Calculated properties

Formula	Case	Method	Remark	Result
ZnTe (F-43m) with As on 6.25% of the Te sites (1.1×10²¹ cm⁻³)	periodic array of neutral dopants, at the undoped r2SCAN+rVV10 lattice	DFT (r2SCAN)	the same calculation in HSE06 missed its lab check	relative change in the optical effective mass due to spin-orbit coupling for the undoped host at the same hole density in the rigid-band approximation 21 %
fluorine-doped TiO₂ in the anatase (I41/amd) structure (F on 1.56% of O sites, 9.1×10²⁰ F atoms per cm³)	periodic array of neutral dopants, at the undoped r2SCAN lattice	DFT (r2SCAN)	the same calculation in HSE06 missed its lab check	SOC-induced change in the optical effective mass (undoped host, rigid-band approximation, same electron concentration) 0.0 %
wurtzite CdS (P63mc) with Cl on 6.25% of the S sites (1.2×10²¹ cm⁻³)	periodic array of neutral dopants, at the undoped r2SCAN+rVV10 lattice	DFT (r2SCAN)	the same calculation in HSE06 missed its lab check	SOC-induced change in the optical effective mass (undoped host, rigid-band approximation, same electron concentration) 0.0 %
ZnTe (F-43m) with Sb on 1.56% of the Te sites (2.8×10²⁰ cm⁻³)	periodic array of neutral dopants, at the undoped r2SCAN+rVV10 lattice	DFT (r2SCAN)	the same calculation in HSE06 missed its lab check	relative change in the optical effective mass due to spin-orbit coupling for the undoped host at the same hole density in the rigid-band approximation 6 %
Ge-substituted ZnO (P63mc, Zn-site dopant fraction 2.78%, dopant concentration 1.2×10²¹ cm⁻³)	periodic array of neutral dopants, at the undoped r2SCAN lattice, site symmetry 3m	DFT (r2SCAN)	the same calculation in HSE06 missed its lab check; another form is close in energy, and other methods may prefer it	SOC-induced change in the optical effective mass (undoped host, rigid-band approximation, same electron concentration) 0.0 %
AlAs (F-43m) with Be on 3.12% of the Al sites (6.8×10²⁰ cm⁻³)	periodic array of neutral dopants, at the undoped r2SCAN lattice	DFT (r2SCAN)	the same calculation in HSE06 missed its lab check	relative change in the optical effective mass due to spin-orbit coupling for the undoped host at the same hole density in the rigid-band approximation 25 %
Si₃Ge (space group P-4m2) in which Be replaces 6.25% of the Ge atoms (7.5×10²⁰ cm⁻³)	ordered alloy, periodic array of neutral dopants, at the undoped r2SCAN lattice	DFT (r2SCAN)	the same calculation in HSE06 missed its lab check	relative change in the optical effective mass due to spin-orbit coupling for the undoped host at the same hole density in the rigid-band approximation 2 %